Calculations on gaseous Rh(Me-amd)(C2H4)⁺ (doublet, cation of: (N,N'-dimethylacetamidinato)(ethylene)rhodium) with ωB97X-D3(BJ) yield a minimum center–ligand bond length r(Rh–N) of 1.863 angstrom, a largest Rh–N separation between centre and ligand of 2.078 angstrom, a distance between the central Rh atom and a coordinating C atom of 2.161 angstrom, a smallest C2H4-Rh-N angle of 105 degrees, a largest C2H4-Rh-N angle of 170 degrees and a ∠N–Rh–N of 66 °.